First-principles data

- K2B2S3O13 (C2): DFT-r2SCAN density 2.48 g/cm³, energy above competing phases 33 meV/atom, cohesive energy 4.86 eV/atom
- SmScF6 (Imma): DFT-PBE (remark: 4f moments left out) magnetic moment 0.00 μB per atom
- K3Ca2La3S8 (R-3m): DFT-r2SCAN theoretical band gap 2.81 eV
- CsFeGeO4 (Cc): r2SCAN, from the elastic constants longitudinal sound speed of a polycrystal 3.91 km/s, shear sound speed of a polycrystal 2.07 km/s, Debye temperature from the elastic constants 259 K
- Li2Ba4Bi3 (I4/mmm): DFT-r2SCAN volume 36.8 Å³ per atom
- KVN2 (I-42d): DFT-r2SCAN magnetic moment 0.00 μB per atom
- Zr2Ir2Sn (Immm): DFT-r2SCAN density 11.88 g/cm³, energy above competing phases 134 meV/atom, cohesive energy 6.53 eV/atom, states at Fermi level 0.85 per eV per atom
- Li3FeF6 (P-31c): r2SCAN+U magnetic moment 0.00 μB per atom
- Na2OH6F6 (P2_1/c): HSE06+D3 magnetic moment 0.00 μB per atom
- Au3Cd (Pm-3m): DFT-r2SCAN formation energy -0.15 eV per atom
- Li2CaAmH6 (Fm-3m): DFT-HSE06 formation energy -0.51 eV per atom
- CoO2 (Cmcm): r2SCAN+U magnetic moment 0.00 μB per atom